Simulation summary

When 9R-barium ruthenate (space group R-3m) is calculated with DFT-r2SCAN, the ΔE to next VB (same spin) is 0.00 eV.
When CaZr2H7 (space group I4mm) is calculated with DFT-r2SCAN, the partial DOS of Ca 3d states at EF per eV and Ca atom is 0.039, the partial DOS of Zr 4d states at EF per eV and Zr atom is 0.27 and the partial DOS of H 1s states at EF per eV and H atom is 0.002.